gas-phase reaction Cu(acac)2 + HF → CuF(acac) + Hacac, acac: acetylacetonato; PBE0-D3(BJ); modulus of the imaginary harmonic frequency of the transition structure 86 cm-1; F···H separation in the TS structure for the bond undergoing scission 1.003 Å; Cu···O separation in the TS structure for the bond undergoing scission 2.409 Å; transition-state O-H bond length (bond being formed) 1.406 Å; transition-state Cu-F bond length (bond being formed) 2.126 Å
bare Ru(0001), band of the Ru-O stretch of O bonded to Mo and Ru (one mode per cell) at the reacting site after the step MoO2Cl2 → MoOCl2* + O*, 1.0 nm² cell; PBEsol (remark: such values missed their lab check in r2SCAN+rVV10; the product may have lower forms); harmonic vibrational wavenumber ν̃ 382 cm-1
the gas-phase insertion MoF5 + SiCl2 → Mo(SiCl2F)F4; ωB97X-D3(BJ); r(Mo···F) in the product (cleaved bond) 3.45 Å; residual Mo···F Mayer bond order in the product after cleavage of that bond 0.00; Mo-Si distance in the product (new bond) 2.50 Å; Mayer's bond order for the new molybdenum-silicon bond in the reaction product 0.95; Si-F distance in the product (new bond) 1.58 Å; Mayer's bond order for the new silicon-fluorine bond in the reaction product 1.21
orthorhombic Ni3Sb, top-surface normal (110), J in the surface plane, J ⊥ [001], single crystal, p = 0, b > a setting; r²SCAN + a Boltzmann size-effect model (remark: not checked against measurements; its bulk resistivity comes from a calculation that missed its lab check); ρ_film (5 nm, 295 K) 23.4 μΩ cm; ρ_film (10 nm, 295 K) 17.9 μΩ cm; ρ_film (20 nm, 295 K) 15.1 μΩ cm
Cl-covered Si(001)-2×1, strained by +1.5% in its plane, reaction H(g) + Cl* → HCl(g) (abstraction by a radical) at a surface Si atom, 2.44 nm² cell; HSE06-D3(BJ)//r²SCAN+rVV10 (remark: r2SCAN+rVV10 missed its lab check on barriers); Ea from the adsorbed state 0.35 eV; energy of the transition state above the separated reactants 0.34 eV; ΔE‡_rev (adsorbed products) 0.84 eV; overall reaction barrier, maximum energy rise from any state to a subsequent state, including product desorption 0.35 eV
monoclinic (P21/c) Hf0.5Zr0.5O2 with Al on 6.25% of the cation sites, Si on 3.12% of the cation sites and compensating vacancies on 1.56% of the O sites, stress-free, one quasi-random Zr15Hf14Al2SiO63 cell; r²SCAN+rVV10; effective coordination number of Si 4.0; average bond distance of Si to its bonded neighbors 1.671 Å; effective coordination number of O 3.1; average bond distance of O to its bonded neighbors 2.078 Å
isolated Se⁰–Hf⁰ atom pair, pair energy minus the sum of the isolated-atom energies, lowest state found; scalar-relativistic MP2 (remark: not checked against measurements); interatomic potential at 0.35 Å 8433.7 eV; interatomic potential at 0.6 Å 1529.6 eV; interatomic potential at 0.7 Å 841.8 eV; interatomic potential at 0.8 Å 494.7 eV; interatomic potential at 0.9 Å 304.9 eV
isolated P⁰–Sb⁰ atom pair, spin treatment: unrestricted, state: lowest found; scalar-relativistic LDA (remark: unlike r2SCAN's); net number of unpaired electrons at 0.45 Å 0.00
germanium (100) surface in the 2×1 reconstruction with one chlorine atom at each end of every dimer, etch step (*Ge)2(*GeCl)GeCl + Br2(g) → (*Ge)2GeBrCl + *GeBrCl (Br2 breaking the Ge-Ge dimer bond), 1.28 nm² supercell; r²SCAN+rVV10 (remark: its k-points omit Γ, so the gap may be too wide); position of the slab's highest filled level prior to reaction, with the vacuum level set to zero -6.41 eV; position of the slab's lowest empty level prior to reaction, with the vacuum level set to zero -5.10 eV
clean Co(0001), Si atom (in ClSi; bonded to Cl, and to 3 Co of the surface) of reacted Si2Cl6 (split into Cl3Si2 (on Co) and 3 × Cl (on Co)), at a coverage of 1.19/nm²; r²SCAN+rVV10 (remark: other products may be lower); bonded Si–Cl distance 2.04 Å; minimum Si–Co bond distance to the substrate 2.15 Å; Si-Co bond length to surface (max) 2.37 Å; vertical offset Δz from the highest non-H atom of the pre-adsorption surface 1.7 Å
clean Mo(110), reaction Hf(NMe2)4 → Hf(NMe2)3* + NMe2* (Hf(NMe2)4 = tetrakis(dimethylamido)hafnium) at a full inhibitor layer of acetylacetone (enol) (bound by Hacac → C5H7O2* + ½ H2; 3.3 per nm²), less one molecule per cell,, supercell area 1.54 nm², p_gas = 10 Pa; transition-state theory on rev-vdW-DF2//r²SCAN+rVV10 (remark: not checked against measurements; an unconfirmed saddle; the product can fall back, so it assumes a further step that takes 1 s; with estimated vibrations); log10 of the net turnover frequency in s⁻¹ at 150 °C, neglecting competing reactions -14.7; log10 of the net turnover frequency in s⁻¹ at 250 °C, neglecting competing reactions -13.2; log10 of the net turnover frequency in s⁻¹ at 350 °C, neglecting competing reactions -13.6
SbBr2⁻ + NH2 channel of dissociative attachment to SbBr2(NH2) in the gas phase; ωB97M-V//ωB97X-D3(BJ) (remark: not checked against measurements; a ground state's spin is unsure); Eth (thermochemical, 0 K) 0.82 eV
TiN(111), with a full layer of O in the places of the next N, and H on one O in three, reaction OH* + EtOH → OEt* + H2O (EtOH = ethanol), 0.93 nm² cell; RPBE//r²SCAN+rVV10 (remark: r2SCAN+rVV10 missed its lab check on barriers); activation barrier relative to the adsorbed state 2.56 eV; saddle-point energy relative to the isolated reactants 2.39 eV
a proton bound to O at the 180° domain wall on (010) in polar orthorhombic (Pca21) HfO2, with the tetragonal pattern reversed and the polar layers in register, which is locally Pbca, charge +1, defect at (0.25, 0.25, 0.25) of the non-polar parent's cell, 4-fold O site, one defect per 53 Å² of wall; r²SCAN+rVV10 (remark: not checked against measurements; the proton changes its anion as the wall passes; a lower form on the path isn't counted; uncorrected for its images' field, which can attract the wall); energy of attraction between the defect and the domain wall (negative if they repel) 0.241 eV
clean (100) facet of the cubic polymorph of TaN (distorted structure), F atom (bonded to Mo, and to Ta of the surface; one of 4 alike) of intact adsorbed MoF6, at a coverage of 0.65/nm²; PBEsol ΔSCF on r²SCAN+rVV10 geometries (remark: not checked against measurements; the thin slab distorts; the surface is metastable, as it has a lower form; the slab is probably too thin, so it may be 0.4 eV off; at best metastable, as a reacted form is lower); F 1s core-level shift (CLS) from F bound to Mo in gas-phase MoF6 after conversion to the vacuum scale by adding the adsorbate-free surface's work function -4.72 eV
alpha-Al2O3, Au interstitial (Au(i)), spin-polarized, total moment 0 μB at charge state +5 and 1 μB at charge state +4; DD-r²SCAN (remark: the same atoms are lower as another defect; one charge is never the lowest (negative U); an unsure charge correction); mass-weighted atomic displacement between the relaxed +5 and +4 charge states 1.59 amu^½ Å; ΔR_max between charge states +5 and +4 0.19 Å